Relaxed structures from a DFT study of an extra O atom in amorphous Ta4N

They can include metastable forms, forms that only their symmetry keeps from distorting, and reference structures, such as a clean host or a free molecule. Many lattices were held, and may come from another functional. Learned potentials proposed many of the starting structures, and made any amorphous part.

A cell of the glass with one added O atom (20 N, 1 O and 80 Ta atoms), relaxed in r2SCAN:
101
Lattice="11.1799 0.1747 0.0369 0.1764 11.8456 -0.1034 0.0359 -0.104 11.9278" pbc="T T T"
Ta 8.928 4.349 0.143
Ta 1.721 7.3 0.177
Ta 3.493 4.883 0.291
Ta 4.391 9.568 0.317
Ta 5.04 2.123 0.413
Ta 6.616 11.517 0.661
Ta 7.922 6.712 0.81
Ta 1.956 2.313 0.884
Ta 10.096 9.08 1.124
Ta 8.303 1.746 1.233
Ta 11.238 11.969 1.173
Ta 3.453 0.304 1.534
N 6.052 6.793 1.835
Ta 1.966 9.837 1.75
Ta 10.325 6.16 1.92
Ta 10.789 3.188 1.982
Ta 5.992 4.557 1.963
Ta 6.707 8.865 2.071
N 3.95 5.077 2.447
Ta 4.031 7.354 2.425
Ta 1.818 5.073 2.686
Ta 8.691 11.087 2.687
N 6.565 10.994 2.798
Ta 3.871 2.989 2.93
Ta 4.609 10.258 2.997
N 1.599 3.068 3.082
Ta 0.743 7.728 3.135
Ta 6.173 1.38 3.173
Ta 8.452 3.893 3.255
Ta 1.351 1.054 3.411
Ta 9.08 8.539 3.646
Ta 9.73 1.385 3.846
Ta 7.048 6.444 3.755
Ta 0.169 10.462 3.848
N 2.461 6.762 3.926
Ta 0.069 3.586 4.631
Ta 4.208 5.665 4.692
Ta 9.768 6.158 4.825
Ta 2.82 8.717 4.882
Ta 6.642 10.777 4.927
Ta 6.181 3.656 4.992
Ta 3.254 11.749 5.041
N 7.921 5.002 5.06
N 4.548 10.04 5.079
Ta 5.523 8.157 5.181
Ta 2.696 2.829 5.392
Ta 1.439 5.929 5.646
Ta 7.732 1.395 5.652
Ta 10.955 8.569 5.95
Ta 9.261 10.853 5.969
Ta 0.215 0.831 6.135
N 11.346 10.701 6.091
Ta 8.062 8.381 6.201
Ta 9.136 3.675 6.387
Ta 5.198 1.384 6.503
N 1.789 7.922 6.555
Ta 6.807 5.893 6.75
Ta 4.13 4.112 7.171
Ta 4.506 10.287 7.163
Ta 3.739 7.258 7.256
Ta 0.999 3.512 7.436
Ta 1.707 10.163 7.385
Ta 9.967 6.183 7.644
N 10.56 2.438 7.732
O 0.91 5.627 7.68
Ta 2.841 0.994 7.835
Ta 7.122 11.048 7.918
N 8.033 7.24 7.98
Ta 7.002 3.497 8.111
Ta 9.036 1.15 8.186
N 4.957 0.233 8.274
N 9.225 10.974 8.434
Ta 0.873 7.727 8.497
Ta 6.178 8.285 8.617
Ta 9.281 8.962 8.725
Ta 0.439 0.899 9.018
Ta 4.857 5.591 9.191
Ta 5.041 2.029 9.379
Ta 10.017 3.823 9.391
Ta 1.921 5.572 9.549
Ta 7.795 6.08 9.726
Ta 3.365 8.474 9.78
Ta 2.326 2.909 10.007
Ta 5.262 11.018 10.032
N 8.045 4.004 10.057
N 5.399 8.854 10.449
Ta 7.635 1.881 10.533
N 3.469 6.446 10.705
Ta 0.496 9.478 10.695
Ta 9.241 11.319 10.716
N 4.262 3.389 10.77
N 0.223 11.578 10.759
Ta 10.265 6.926 10.855
N 9.592 9.158 10.863
Ta 2.474 11.516 10.893
Ta 6.222 4.166 11.124
Ta 7.484 8.938 11.188
Ta 10.616 1.962 11.344
N 2.414 9.278 11.543
Ta 5.375 6.916 11.701
Ta 0.611 4.474 11.772

A cell of the glass with one added O atom (20 N, 1 O and 80 Ta atoms), relaxed in r2SCAN:
101
Lattice="11.5789 -0.1724 -0.1049 -0.1708 11.8769 -0.0266 -0.1049 -0.0261 11.5156" pbc="T T T"
Ta 4.137 2.627 0.035
Ta 2.858 9.227 0.045
Ta 8.417 9.44 0.062
Ta 4.169 11.649 0.143
Ta 6.771 1.08 0.216
Ta 11.35 5.206 0.315
Ta -0.047 8.66 0.525
Ta 9.558 2.446 0.616
N 7.764 5.552 0.867
Ta 1.256 2.471 0.976
Ta 6.479 3.785 1.106
Ta 5.449 8.624 1.211
Ta 1.301 11.389 1.169
Ta 9.145 7.078 1.337
Ta 2.473 6.525 1.382
N 3.202 2.574 1.913
N 1.17 5.045 2.001
N 3.441 8.52 1.991
Ta 6.721 10.989 2.056
Ta 10.298 9.953 2.273
Ta 8.926 4.502 2.35
Ta 6.51 6.301 2.418
Ta 10.988 1.008 2.576
Ta 5.068 1.565 2.564
Ta 8.027 1.757 2.629
Ta 3.825 4.35 2.89
Ta 1.559 8.858 2.901
Ta 3.594 10.724 2.869
Ta -0.046 6.671 3.033
N 9.879 7.903 3.159
Ta 7.808 8.736 3.223
Ta 0.061 3.83 3.294
Ta 2.286 1.697 3.608
N 5.349 11.564 3.562
Ta 4.103 7.473 3.724
N 5.287 5.691 4.014
Ta 6.407 3.75 4.12
N 9.928 4.662 4.091
Ta 0.691 11.271 4.129
Ta 9.187 11.437 4.282
O 0.862 5.346 4.589
Ta 8.989 6.543 4.592
Ta 5.622 9.744 4.605
N 2.895 0.071 4.845
Ta 11.054 8.658 4.788
Ta 6.718 0.691 4.93
Ta 8.973 2.854 4.955
Ta 4.306 2.172 5.414
Ta 1.908 6.972 5.402
Ta 2.019 3.805 5.54
Ta 6.5 6.905 5.495
Ta 2.633 9.878 5.53
Ta 11.274 1.577 5.586
Ta 4.427 5.03 5.857
Ta 10.83 4.816 5.968
Ta 8.146 9.497 6.045
N 6.49 5.003 6.47
N 8.224 7.387 6.592
Ta 11.167 10.584 6.659
Ta 2.139 0.743 6.797
Ta 4.379 8.013 6.837
Ta 8.766 0.455 6.892
N 6.285 0.832 6.998
Ta 6.588 2.936 7.033
N 0.94 5.205 7.167
Ta 10.146 7.799 7.268
Ta 6.02 10.66 7.259
Ta 8.345 5.446 7.444
N 1.646 10.521 7.481
Ta 1.549 8.43 7.729
Ta 9.457 2.986 7.906
Ta 0.864 3.144 7.945
Ta 2.688 5.709 8.057
Ta 3.755 3.113 8.304
N 3.44 0.858 8.392
Ta 5.586 5.625 8.4
Ta 7.107 8.119 8.366
Ta 11.11 0.57 8.454
N 5.184 9.187 8.514
Ta 9.094 10.153 8.745
Ta 3.443 10.536 8.697
Ta 11.122 5.248 8.804
N -0.05 7.575 8.846
Ta 5.402 0.914 9.044
Ta 8.434 0.807 9.683
Ta 4.208 7.769 9.726
Ta 0.486 10.206 9.678
Ta 6.631 3.311 9.795
Ta 2.053 1.156 10.024
N 8.799 2.793 10.002
Ta 9.676 7.393 9.997
Ta 11.049 2.685 10.153
Ta 1.319 7.099 10.345
Ta 5.995 10.209 10.316
Ta 1.938 4.204 10.382
N 10.197 9.496 10.43
N 2.269 11.032 10.56
Ta 8.776 4.782 10.71
Ta 6.726 6.746 10.881
Ta 4.335 5.306 11.037
Ta 10.443 11.625 11.226

A cell of the glass with one added O atom (20 N, 1 O and 80 Ta atoms), relaxed in r2SCAN:
101
Lattice="11.2213 0.068 -0.0303 0.0687 11.5774 -0.05 -0.0259 -0.0504 12.1543" pbc="T T T"
Ta 4.808 2.275 0.137
Ta 4.329 9.621 0.162
N 8.719 0.819 0.325
N 9.604 3.391 0.559
Ta 3.998 5.038 0.585
Ta 6.084 6.997 0.573
N 6.384 9.216 0.608
Ta 8.503 8.668 0.666
N 0.467 11.401 0.734
Ta 8.938 5.506 0.902
N 2.957 1.626 1.027
Ta 6.991 11.557 1.031
Ta 3.164 7.526 1.179
N 6.623 2.144 1.279
Ta 11.223 7.774 1.528
Ta 1.775 9.943 1.667
Ta 6.292 4.218 1.847
Ta 11.212 3.809 1.922
Ta 8.707 2.215 2.044
Ta 3.839 0.096 2.238
Ta 1.136 1.289 2.161
N 9.346 7.258 2.155
N 8.32 10.147 2.247
Ta 3.25 3.275 2.439
Ta 10.402 10.799 2.429
N 1.812 8.086 2.673
Ta 6.051 9.181 2.669
Ta 7.55 6.513 2.91
N 5.928 11.321 2.891
Ta 1.932 5.965 3.131
Ta 4.758 6.396 3.155
Ta 5.835 1.882 3.308
N 9.747 3.575 3.485
Ta 10.204 5.813 3.671
Ta 8.82 8.702 3.788
Ta 7.953 11.568 3.844
N 6.311 5.139 3.927
Ta 3.394 8.793 3.948
Ta 10.354 1.671 4.224
Ta 0.469 8.425 4.245
Ta 7.855 3.693 4.396
Ta 1.627 11.13 4.38
Ta 3.165 1.709 4.692
Ta 1.273 3.751 4.661
Ta 4.762 4.073 4.898
Ta 5.155 11.088 4.873
N 4.75 7.518 5.021
Ta 10.183 10.654 5.349
O 10.836 4.926 5.387
Ta 6.734 6.754 5.484
N 3.389 10.051 5.616
Ta 3.251 6.158 5.733
Ta 7.468 9.789 6.096
Ta 5.464 1.953 6.41
Ta 0.622 6.387 6.397
Ta 8.385 1.369 6.484
Ta 9.448 7.967 6.474
Ta 0.466 1.153 6.647
Ta 1.566 9.377 6.634
Ta 4.714 8.735 6.703
Ta 10.469 3.664 6.899
N 8.154 6.342 6.953
Ta 3.259 0.051 7.063
Ta 2.649 3.252 7.105
Ta 7.511 4.273 7.179
Ta 4.926 4.728 7.796
Ta 9.669 10.793 8.048
N 1.973 1.322 8.108
Ta 6.274 11.272 8.109
Ta 2.977 7.164 8.182
Ta 6.612 7.098 8.305
Ta 9.546 5.88 8.476
N 8.112 0.777 8.567
Ta 0.191 8.28 8.739
N 10.639 4.123 8.946
N 4.992 8.317 8.92
Ta 9.025 2.628 9.092
Ta 6.37 2.233 9.178
Ta 1.089 5.47 9.197
Ta 1.015 11.315 9.215
Ta 0.829 2.554 9.342
Ta 3.651 9.888 9.336
Ta 3.675 1.546 9.378
Ta 8.719 8.715 9.496
Ta 3.422 4.201 9.985
N 10.346 11.351 10.145
Ta 8.29 11.517 10.468
Ta 4.309 6.915 10.56
Ta 6.358 9.122 10.57
Ta 5.999 4.592 10.688
Ta 7.893 6.349 10.676
Ta 5.305 0.037 10.876
Ta 10.382 4.234 11.04
Ta 10.498 7.142 10.985
Ta 1.843 8.379 11.018
Ta 10.618 1.343 11.634
Ta 10.83 9.879 11.595
Ta 2.321 0.11 11.702
Ta 7.81 2.621 11.677
Ta 1.876 2.962 11.894
Ta 1.348 5.613 12.112
